DFT results

monoclinic hafnium(IV) oxide (P21/c, monoclinic), Hf-site Na, charge -2, spin 1/2, about C1 symmetry, nucleus: Hf with 7 O at 2.05 to 2.23 Å, 3.16 Å from the atom with the most spin
functional: DD-PBE0 on HSE06 geometries
remark: this charge is never the stable one; the isotropic part lacks core polarization
isotropic ¹⁷⁷Hf hyperfine coupling a: -4.57 MHz
axial ¹⁷⁷Hf hyperfine coupling b (A∥ = a + 2b): -0.18 MHz